r²SCAN predicts that alpha-Sn (Fd3̄m, cubic) has a mean linear thermal expansion (100 K) of 3.8 ppm/K, a mean linear thermal expansion (200 K) of 5.8 ppm/K, a mean linear thermal expansion (300 K) of 6.3 ppm/K, a mean linear thermal expansion (400 K) of 6.5 ppm/K, a mean linear thermal expansion (500 K) of 6.6 ppm/K and a mean linear thermal expansion (700 K) of 6.7 ppm/K. As measured, it has a linear thermal expansion coefficient of 5.3 10⁻⁶/K (α).

r²SCAN gives Gd₃InO₆ (R3̄, rhombohedral) a mean linear thermal expansion (100 K) of 2.3 ppm/K, a mean linear thermal expansion (200 K) of 5.1 ppm/K, a mean linear thermal expansion (300 K) of 6.4 ppm/K, a mean linear thermal expansion (400 K) of 7.0 ppm/K, a mean linear thermal expansion (500 K) of 7.4 ppm/K and a mean linear thermal expansion (700 K) of 7.7 ppm/K.

r²SCAN gives ordered In₀.₇₅Ga₀.₂₅N (Cm, monoclinic) a mean linear thermal expansion (1300 K) of 6.2 ppm/K.

r²SCAN predicts that δ′-Ti2N (I41/amd) has a mean linear thermal expansion (1000 K) of 6.7 ppm/K and a mean linear thermal expansion (1300 K) of 6.8 ppm/K.

r²SCAN predicts that chalcopyrite MgSiP₂ has a mean linear thermal expansion (1000 K) of 5.2 ppm/K and a mean linear thermal expansion (1300 K) of 5.3 ppm/K.

r²SCAN predicts that 3R-CaSi2 (R-3m) has a mean linear thermal expansion (100 K) of 4.2 ppm/K, a mean linear thermal expansion (200 K) of 7.8 ppm/K, a mean linear thermal expansion (300 K) of 9.1 ppm/K, a mean linear thermal expansion (400 K) of 9.6 ppm/K, a mean linear thermal expansion (500 K) of 9.9 ppm/K and a mean linear thermal expansion (700 K) of 10.1 ppm/K.

r²SCAN gives benitoite-type BaSi₄O₉ a mean linear thermal expansion (1000 K) of 5.0 ppm/K and a mean linear thermal expansion (1300 K) of 5.1 ppm/K.

r²SCAN predicts that BiInO3 (Pnma) has a mean linear thermal expansion (1000 K) of 9.1 ppm/K and a mean linear thermal expansion (1300 K) of 9.1 ppm/K.